First-principles data

With r²SCAN+rVV10, we obtain for a gain peak (mostly the symmetric C-H stretch of CH3 bonded to Si) in the infrared difference spectrum (after less before, reacting groups only, field normal to the surface, 20 cm-1 line width) of the step SiHMe3 → SiMe3* + H* on Mo(110) with no preadsorbed species (1.1 nm² surface cell) (remark: not checked against measurements; the product may have lower forms) a height-matched single-line IR intensity gained per simulation cell of 9.6 km/mol.
With r²SCAN+rVV10, we obtain for a gain peak (mostly the antisymmetric C-H stretch of CH3 bonded to C) in the infrared difference spectrum (after less before, reacting groups only, field normal to the surface, 20 cm-1 line width) of the step O-H* + ZnEt2 → O-ZnEt* + C2H6 on amorphous InGaZnO4 with a surface OH density of 6.9 nm⁻² (1.2 nm² surface cell) (remark: not checked against measurements; one small patch, and a learned potential made the glass; noisy force constants; the product may have lower forms) a height-matched single-line IR intensity gained per simulation cell of 35 km/mol.